First-principles data

- tetragonal LaTiSb₂ (P4/nmm), neutral Ti-on-La antisite defect (Ti_La), 32-atom supercell: r2SCAN density of states within about 0.4 eV of the Fermi level 0.725 states/eV per atom
- orthorhombic Hf₂TaAg (Ama2): r²SCAN+SOC density of states within about 0.4 eV of the Fermi level 0.733 states/eV per atom
- ZrIrRhIn (I-4m2), Ni substituting for Ir, 1 in 8: HSE12s density of states within about 0.4 eV of the Fermi level 0.273 states/eV per atom
- FeNiAl2 (P4/mmm), Au substituting for Ni, 1 in 8: PBEsol density of states within about 0.4 eV of the Fermi level 0.596 states/eV per atom
- orthorhombic NbRhSi (Pnma), substitutional Au impurity at the Rh site (Au_Rh), 1/8 substitution: GAM density of states within about 0.4 eV of the Fermi level 0.461 states/eV per atom
- orthorhombic Ir₂Ni₅Ga (Fmmm), substitutional Zn impurity at the Ga site (Zn_Ga), 1/4 substitution: PBEsol density of states within about 0.4 eV of the Fermi level 1.362 states/eV per atom
- cubic CrIr₃ (Pm3̄m), substitutional Pt impurity at the Cr site (Pt_Cr), dopant: Pt, 25%: HSE06 density of states within about 0.4 eV of the Fermi level 0.587 states/eV per atom, spin polarisation near the Fermi level 24.41 %, net spin moment of the cell 2.961 μB, largest spin moment on one atom 3.003 μB
- Ta3Re3S11Cl (P1), middle pair: HSE12s density of states within about 0.4 eV of the Fermi level 0.157 states/eV per atom
- orthorhombic Nb₂IrPdSi₂ (Pmc2₁): LDA density of states within about 0.4 eV of the Fermi level 0.509 states/eV per atom
- cubic Au₃In (Pm3̄m): HSEsol (remark: doubtful) density of states within about 0.4 eV of the Fermi level 0.292 states/eV per atom
- VFe2Pt6 (Fmmm): PBEsol (remark: doubtful) density of states within about 0.4 eV of the Fermi level 0.738 states/eV per atom, spin polarisation near the Fermi level -26.50 %, largest spin moment on one atom 2.777 μB
- IrCuAl2 (Cmme), neutral Al vacancy (14-fold site), 32-atom cell: HSE06 density of states within about 0.4 eV of the Fermi level 0.176 states/eV per atom
- rhombohedral Y₂PTe (R3m), substitutional La impurity at the Y site (La_Y) (3-fold site), 1/14 substitution: AM05 density of states within about 0.4 eV of the Fermi level 0.441 states/eV per atom
- hexagonal LaIr₃Zn₂ (P6/mmm), neutral Ir-site vacancy (V_Ir), 36-atom supercell: r2SCAN density of states within about 0.4 eV of the Fermi level 0.685 states/eV per atom
- trigonal Hf₄Sb₂AsP (P3̄m1), neutral As-on-Sb antisite defect (As_Sb), 32-atom supercell: HISS (remark: doubtful) density of states within about 0.4 eV of the Fermi level 0.197 states/eV per atom
- tetragonal VCoPtPd (I4̄m2), substitutional Ir impurity at the Co site (Ir_Co), 1/8 substitution: r²SCAN+rVV10 (remark: doubtful) density of states within about 0.4 eV of the Fermi level 0.685 states/eV per atom, spin polarisation near the Fermi level -51.34 %, net spin moment of the cell 2.254 μB, largest spin moment on one atom 1.912 μB
- orthorhombic SrPb₃V₂O₈ (Amm2): PBEsol density of states within about 0.4 eV of the Fermi level 0.282 states/eV per atom, spin polarisation near the Fermi level 77.16 %, largest spin moment on one atom 0.666 μB
- tetragonal CaCu₆Si₂ (P4/mmm), neutral Cu-on-Si antisite defect (Cu_Si), 36-atom supercell: HSE03 density of states within about 0.4 eV of the Fermi level 0.287 states/eV per atom
- cubic SrCu₃O₄ (Pm3̄n), substitutional In impurity at the Cu site (In_Cu), 1/12 substitution: r²SCAN+SOC density of states within about 0.4 eV of the Fermi level 0.371 states/eV per atom
- A15 Mo₃Ge (Pm3̄n), substitutional W impurity at the Mo site (W_Mo), 1/24 substitution: BLYP density of states within about 0.4 eV of the Fermi level 0.517 states/eV per atom
- hexagonal BaNi₃Zn₂ (P6/mmm): PBEsol density of states within about 0.4 eV of the Fermi level 0.507 states/eV per atom
- monoclinic Zr₃TiCo₂Ni₂Ge₄ (Pm): HSE06 density of states within about 0.4 eV of the Fermi level 0.415 states/eV per atom, energy of mixing from Zr2CoNiGe2 and Ti2CoNiGe2 in the Pmc21 structure 6.575 meV/atom
- PdNi4In (F-43m), Cu substituting for Ni, 6.25% Cu: r2SCAN density of states within about 0.4 eV of the Fermi level 1.032 states/eV per atom
- orthorhombic ordered W₀.₅Mo₀.₅Rh (Pmm2), neutral W-site vacancy (V_W), 32-atom supercell: PBEsol density of states within about 0.4 eV of the Fermi level 0.849 states/eV per atom
- Ta3MoZn8 (P3m1), neutral Zn vacancy (site 3 of 4), 36-atom cell: PBEsol density of states within about 0.4 eV of the Fermi level 0.488 states/eV per atom
- gupeiite (triiron silicide), substitutional Ti impurity at the Fe site (Ti_Fe) (next to 4 Fe and 4 Si), 1/24 substitution: r2SCAN (remark: doubtful) density of states within about 0.4 eV of the Fermi level 0.702 states/eV per atom, spin polarisation near the Fermi level -42.49 %, net spin moment of the cell 50.09 μB, largest spin moment on one atom 2.723 μB
- hexagonal Ti₄AuInC₂ (P6̄m2), substitutional Al impurity at the In site (Al_In), 1/4 substitution: HSE06 density of states within about 0.4 eV of the Fermi level 0.435 states/eV per atom
- orthorhombic RuCoNi (Pmm2): optPBE-vdW density of states within about 0.4 eV of the Fermi level 1.343 states/eV per atom, spin polarisation near the Fermi level -22.65 %, largest spin moment on one atom 1.541 μB
- Co5Ga6 (Immm): r2SCAN density of states within about 0.4 eV of the Fermi level 0.470 states/eV per atom
- monoclinic La₄InCl₅ (C2/m), neutral Cl-site vacancy (V_Cl) (site 2 of 3), 30-atom supercell: HSE06 density of states within about 0.4 eV of the Fermi level 0.415 states/eV per atom
- orthorhombic Au₄AgCu₂ (Pbam), substitutional Pd impurity at the Au site (Pd_Au) (12-fold site), 1/16 substitution: MS-PBEl density of states within about 0.4 eV of the Fermi level 0.321 states/eV per atom
- tetragonal Pt₉CuIn₂ (P4/mmm): r2SCAN density of states within about 0.4 eV of the Fermi level 0.788 states/eV per atom